Calculated properties

1. B3-type Al0.83Sc0.17N with Gd at 12.5% cation-site occupancy, cell and ions relaxed to zero stress, single Al34Sc8Gd6N48 SQS cell: DFT-r2SCAN (remark: not checked against measurements) a-axis lattice constant 4.571 Å
2. subsurface interstitial O under the Al-terminated γ-TiAl(110) surface, indices of the four-atom cell, 1.5 O atoms/nm², most stable site 2.15 to 5 Å deep: r²SCAN+rVV10 on rescaled rev-vdW-DF2 geometries (remark: the same calculation in rev-vdW-DF2 missed its lab check on pure metals; the slab may have a lower magnetic state) absorption energy (μ_O = E(H2O) − E(H2), gas-phase references, exothermic negative) -1.19 eV, energy relative to the O adatom 0.87 eV
3. In-Ga-Zn oxide (amorphous, 1:1:2 metal atomic ratio), O atom (bonded to 2 In and 2 Zn; 3.64 Å from the defect) at an O vacancy holding one H (charge +1; as H on metal; the missing O was bonded to 1 In and 3 Zn; nearest metals Zn at 1.8 Å, In at 2.1 Å, Zn at 2.3 Å, Zn at 2.5 Å and Zn at 3.6 Å): DFT-r2SCAN (remark: such values missed their lab check; a learned potential made the glass) oxygen-17 quadrupolar coupling C_Q -3.47 MHz, electric-field-gradient (EFG) asymmetry η 0.63
4. gaseous SiMe(iBu), name: isobutyl(methyl)silicon: ωB97M-V//ωB97X-D3(BJ) (remark: not checked against measurements) first adiabatic ionization energy 7.42 eV